Calculations on BeCd2HgMg2Te6 (Pm) with SCAN yield a hole effective mass (harmonic mean over directions) of 0.262 m0.
Calculations on Mo2SeTe7W2 (Cm) with r²SCAN+rVV10 (remark: doubtful: two programs disagree under rev-vdW-DF2) yield a hole effective mass (harmonic mean over directions) of 1.555 m0.
With PBEsol, we obtain for beta-tungsten trioxide (Pbcn) (at p = 12 GPa) (remark: doubtful: the result may have an error that comes from the set-up or the analysis) a hole effective mass (harmonic mean over directions) of 2.252 m0.
With r²SCAN+D4, we obtain for C26H16Te2 (P2/c) a hole effective mass (harmonic mean over directions) of 2.266 m0.
With LDA, we obtain for C18H12 (C2/c) a hole effective mass (harmonic mean over directions) of 1.718 m0.
Calculations on C8Si5Ti3 (P3m1) with AM05 yield a hole effective mass (harmonic mean over directions) of 0.523 m0.
Calculations on Br4I2Rb2Ti (C2/m) with LDA yield a hole effective mass (harmonic mean over directions) of 1.194 m0.
Calculations on CaSSrTe (R3m) with PBEsol yield a hole effective mass (harmonic mean over directions) of 0.390 m0, a GH of 28.98 GPa, a polycrystalline Young's modulus (Hill) of 71.84 GPa, an elastic stiffness coefficient c11 of 80.71 GPa and an elastic stiffness coefficient c12 of 25.18 GPa.